First-principles data

| compound | system | method | remark | result |
|---|---|---|---|---|
| Si(110):H with one H on every top-layer Si atom, after uptake of 3.2 HF per nm² | reaction HF(g) → HF(surface, split or whole), simulation cell with a 1.25 nm² cross-section parallel to the surface | rev-vdW-DF2//r2SCAN+rVV10 | r2SCAN+rVV10 missed its lab check on metals; a rebuilt layer, which a real surface needn't reach | average reaction energy from zero to this coverage -0.96 eV; mean energy of reaction for raising the coverage from 2.4 per nm² to this value -1.04 eV |
| initially clean, siloxane-terminated α-quartz SiO2(0001) with 0.7 O/nm² replaced by Cl (2 Cl per O) | reaction O(surface) + 2 HCl(g) → 2 Cl(surface) + H2O(g), simulation cell with a 1.44 nm² cross-section parallel to the surface | RPBE//r2SCAN+rVV10 | not checked against measurements | average reaction energy from zero to this coverage 0.64 eV |
| O adsorbed on clean Al(110), coverage 6.7 nm⁻² | reaction 1/2 O2(g) → O(surface), simulation cell with a 0.90 nm² cross-section parallel to the surface | rev-vdW-DF2//r2SCAN+rVV10 | r2SCAN+rVV10 missed its lab check; a rebuilt layer, which a real surface needn't reach | average reaction energy from zero to this coverage -4.61 eV; mean energy of reaction for raising the coverage from 4.4 per nm² to this value -4.89 eV |
| OH-terminated 4H-SiC(0001) (one OH per surface Si) with 6.1 OH/nm² replaced by Cl | reaction OH(surface) + HCl(g) → Cl(surface) + H2O(g), simulation cell with a 0.98 nm² cross-section parallel to the surface | r2SCAN+rVV10 | this method missed its lab check on metals; on the hexagonally stacked one of this polytype's two terraces; the starting surface has a lower form | average reaction energy from zero to this coverage 0.48 eV; mean energy of reaction for raising the coverage from 3.1 per nm² to this value 0.54 eV |
| β-Si3N4(0001) with 6.0 NH2 and 6.0 NH per nm², after replacing 2.0 NH2 per nm² by F | reaction NH2(surface) + HF(g) → F(surface) + NH3(g), 1.50 nm² cell | HSE06//r2SCAN+rVV10 | not checked against measurements | average reaction energy from zero to this coverage -1.10 eV; mean energy of reaction for raising the coverage from 0.7 per nm² to this value -1.13 eV |
| initially bare α-Al2O3(0001), after replacing 0.7 O per nm² by 2 Cl each | reaction O(surface) + 2 HCl(g) → 2 Cl(surface) + H2O(g), 1.37 nm² cell | rev-vdW-DF2//r2SCAN+rVV10 | not checked against measurements | average reaction energy from zero to this coverage -1.69 eV |
| initially bare InP(110), after adsorbing 5.4 Cl per nm² | reaction Cl(g) → Cl(surface), 1.47 nm² cell | RPBE//r2SCAN+rVV10 | r2SCAN+rVV10 missed its lab check on metals; a rebuilt layer, which a real surface needn't reach | average reaction energy from zero to this coverage -2.81 eV |
| hydroxylated β-Ga2O3(010) (initially 5.8 terminal and 5.8 bridging OH/nm²) with 2.9 OH/nm² replaced by Br | reaction OH(surface) + 1/2 Br2(g) → Br(surface) + 1/2 O2(g) + 1/2 H2(g), simulation cell with a 1.37 nm² cross-section parallel to the surface | rev-vdW-DF2//r2SCAN+rVV10 | not checked against measurements | average reaction energy from zero to this coverage 1.35 eV |
| initially bare CoSi2(111), ending in a Si-Co-Si trilayer, after adsorbing 12.8 F per nm² | reaction HF(g) → F(surface) + 1/2 H2(g), simulation cell with a 1.10 nm² cross-section parallel to the surface | r2SCAN+rVV10 | not checked against measurements; a rebuilt layer, which a real surface needn't reach | average reaction energy from zero to this coverage -1.47 eV |
| rearranged form of amorphous InGaZnO4 with OH, after adsorbing 6.9 HCl per nm² | reaction HCl(g) → HCl(surface, split or whole), 1.16 nm² cell | rev-vdW-DF2//r2SCAN+rVV10 | not checked against measurements; a rebuilt layer, which a real surface needn't reach; one patch of a glass that a learned potential made | average reaction energy from zero to this coverage -1.32 eV; mean energy of reaction for raising the coverage from 5.2 per nm² to this value -1.14 eV |
| initially bare NiSi(010), in the setting Pnma, whose b is the shortest axis, after adsorbing 0.9 F per nm² | reaction 1/2 F2(g) → F(surface), 1.13 nm² cell | rev-vdW-DF2//r2SCAN+rVV10 | not checked against measurements; a rebuilt layer, which a real surface needn't reach; the starting surface has a lower form | average reaction energy from zero to this coverage -4.40 eV |
| monolayer MoS2 with 1.4 H per nm² adsorbed | reaction 1/2 H2(g) → H(surface), simulation cell with a 1.40 nm² cross-section parallel to the surface | RPBE//r2SCAN+rVV10 | not checked against measurements | average reaction energy from zero to this coverage 1.59 eV |
| Cl adsorbed on clean Pt(111), coverage 7.5 nm⁻² | reaction HCl(g) → Cl(surface) + 1/2 H2(g), simulation cell with a 0.80 nm² cross-section parallel to the surface | r2SCAN+rVV10 | this method missed its lab check; r2SCAN+rVV10's magnetism here may be an artefact | average reaction energy from zero to this coverage -0.54 eV |
| initially clean m-ZrO2(-111) with an adsorbed HBr density of 6.8 × 10¹⁴ cm⁻² | reaction HBr(g) → HBr(surface, split or whole), simulation cell with a 1.33 nm² cross-section parallel to the surface | RPA@PBEsol//r2SCAN+rVV10 | not checked against measurements; a rebuilt layer, which a real surface needn't reach | average reaction energy from zero to this coverage -1.28 eV |
| initially bare anatase TiO2(101), after replacing 2.6 O per nm² by S | reaction O(surface) + 1/2 S2(g) → S(surface) + 1/2 O2(g), simulation cell with a 1.16 nm² cross-section parallel to the surface | HSE06//r2SCAN+rVV10 | not checked against measurements | average reaction energy from zero to this coverage 1.89 eV |
| hydroxylated monoclinic HfO2(-111), with 2.3 terminal OH and 2.3 bridging OH per nm², after adsorbing 1.5 HCl per nm² | reaction HCl(g) → HCl(surface, split or whole), 1.31 nm² cell | HSE06//r2SCAN+rVV10 | not checked against measurements | average reaction energy from zero to this coverage -1.63 eV; mean energy of reaction for raising the coverage from 0.8 per nm² to this value -1.58 eV |